Computed values

Formula, Case, Method, Remark, Result
gaseous Mo(CO)3, name: tricarbonylmolybdenum, B2GP-PLYP-D3(BJ)//ωB97X-D3(BJ), this method's mean absolute error is over its lab check's limit, adiabatic electron affinity 1.33 eV
gaseous MoOCl2(thf), name: dichlorooxo(tetrahydrofuran)molybdenum, ωB97M-V//ωB97X-D3(BJ), not checked against measurements; a ground state's spin is unsure, adiabatic electron affinity (the anion is in loosely held pieces) 1.44 eV
gaseous Ge(OH)(iPr-amd), "name: (N,N'-diisopropylacetamidinato)(hydroxo)germanium", PBE0-D3(BJ)//ωB97X-D3(BJ), not checked against measurements; the ion is at best metastable; a dipole-bound anion wouldn't show in this basis, adiabatic electron affinity (the anion is rearranged) 0.01 eV
gaseous Mo(MeCp)(CO), name: carbonyl(methylcyclopentadienyl)molybdenum, PBE0-D3(BJ)//ωB97X-D3(BJ), a ground state's spin is unsure, adiabatic electron affinity 0.74 eV
gaseous Cu(acac)(NCMe), name: (acetonitrile)(acetylacetonato)copper, r²SCAN-D4//ωB97X-D3(BJ), not checked against measurements; the ion may have a lower form, adiabatic electron affinity (the anion is rearranged) 0.17 eV
gaseous YPhCl, name: chloro(phenyl)yttrium, ωB97M-V//ωB97X-D3(BJ), not checked against measurements, adiabatic electron affinity (the anion is rearranged) 1.19 eV
gaseous Ni(PH3), name: (phosphine)nickel, B2GP-PLYP-D3(BJ)//ωB97X-D3(BJ), not checked against measurements; the double hybrid and the other functionals disagree, adiabatic electron affinity (the anion is in loosely held pieces) -0.84 eV
gaseous AlMe2(NC4H8), name: dimethyl(pyrrolidino)aluminium, B2GP-PLYP-D3(BJ)//ωB97X-D3(BJ), not checked against measurements; the ion is at best metastable, adiabatic electron affinity -0.23 eV; anion vertical detachment energy 0.46 eV